the Σ7 (321)[-111] symmetric tilt grain boundary in CsCl-type RuAl | DFT-PBEsol (remark: not checked against measurements) | grain-boundary energy, γGB: 1.514 J/m^2
(130)-oriented twin boundary within monoclinic HfO₂ | DFT (r2SCAN) (remark: not checked against measurements; a lower structure may exist) | grain-boundary energy, γGB: 1.395 J/m^2 | excess volume per unit area: 0.29 Å
Σ41 (443)[1-10] symmetric tilt grain boundary in diamond-cubic Si | DFT (r2SCAN) (remark: not checked against measurements) | grain-boundary energy, γGB: 0.480 J/m^2 | excess volume per unit area: 0.16 Å
hcp-Zr symmetric tilt GB, GB plane (112̄1), tilt axis [11̄00] | DFT-PBEsol (remark: the same calculation in r2SCAN missed its lab check) | grain-boundary energy, γGB: 0.228 J/m^2
fcc Ir Σ3 (331̄)/(1 1 13) [11̄0] asymmetric tilt grain boundary | DFT-PBEsol (remark: the same calculation in r2SCAN missed its lab check) | grain-boundary energy, γGB: 1.416 J/m^2
Σ35 (513)[11-2] symmetric tilt grain boundary in bcc W | RPBE (remark: the same calculation in r2SCAN missed its lab check) | grain-boundary energy, γGB: 2.608 J/m^2
Σ17 (410)[001] symmetric tilt grain boundary in fluorite CoSi2 | RPBE (remark: not checked against measurements; may include another fault beside the boundary; a lower structure may exist) | grain-boundary energy, γGB: 1.016 J/m^2
the Σ13 (320)[001] symmetric tilt grain boundary in CsCl-type IrAl | DFT (r2SCAN) (remark: not checked against measurements) | grain-boundary energy γGB: 1.574 J/m^2 | excess volume per unit area: 0.47 Å